Computed values

## amorphous InGaZnO4 (cooled at 3 K/ps), O atom (bonded to 2 In and 1 Zn; 2.55 Å from the defect) at an O vacancy holding one H (charge -1; as H on metal; the missing O was bonded to 2 In, 1 Ga and 1 Zn; nearest metals Zn at 1.7 Å, Ga at 1.7 Å, In at 2.0 Å, In at 2.3 Å and Zn at 3.2 Å)
LAK on r²SCAN geometries results
remark: such values missed their lab check; a learned potential made the glass; it may ionize in a larger cell; metals trap two of the electrons, and in HSE06 such forms are almost never as stable as charge +1
¹⁷O QCC (C_Q): 4.54 MHz